Q: What does DFT-r2SCAN give for Na2ZrGe2O7 (P-1, #2)?
A: The average QTAIM charge of Na is 0.89 e, the average QTAIM charge of Zr is 2.75 e, the average QTAIM charge of Ge is 2.47 e and the average QTAIM charge of O is -1.35 e.

Q: What does DFT-r2SCAN give for IrPdAl2 (P4/mmm, #123)?
A: The imaginary part of the dielectric constant due to interband transitions at 0.5 eV is 24, the imaginary part of the dielectric constant due to interband transitions at 0.75 eV is 33, the imaginary part of the dielectric constant due to interband transitions at 1 eV is 19, the imaginary part of the dielectric constant due to interband transitions at 1.25 eV is 13, the imaginary part of the dielectric constant due to interband transitions at 1.5 eV is 9.1 and the imaginary part of the dielectric constant due to interband transitions at 2 eV is 6.7.

Task: estimate the r2SCAN+rVV10 result for KUI2Br8 (P-1).
Answer: unsigned quadrupole coupling constant (QCC) of I 2819 MHz and maximum iodine nuclear quadrupole resonance (NQR) frequency 846 MHz

Q: What does DFT-r2SCAN give for Ti2MnFe3 (P63/mmc, #194)?
A: The cell volume per atom is 13.5 Å³/atom.

Task: estimate the r2SCAN+rVV10 result for ZnBeTe2 (Pmn21).
Answer: bulk modulus B 56 GPa

Q: What does r2SCAN+rVV10 give for Sr2BiInTe5 (Cmc21, #36)?
A: The electron density-of-states effective mass is 0.24 mₑ, the CB effective density of states at 300 K is 2.9e+18 per cm³, the energy separation to the next conduction band is 0.45 eV, the hole effective mass m_p* is 0.49 mₑ, the hole density-of-states effective mass is 1.9 mₑ and the N_v at 300 K is 6.5e+19 per cm³.

Q: What does r2SCAN shifted to the HSE06 gap give for ZnMnSe2 (R3m, #160)?
A: The computed optical absorption onset relative to E_g is 0.29 eV, the energy at which direct absorption first reaches 10 per micrometre is 3.40 eV, the direct-transition absorption coefficient α(589 nm) is 0.00 per μm and the maximum theoretical PV efficiency for a 0.5-micrometer-thick absorber (direct absorption only) is 9.4 %.

Q: What does r2SCAN+rVV10 give for Na3InPa2Te6 (C2/m, #12)?
A: The magnetization M is 0.00 μB/atom.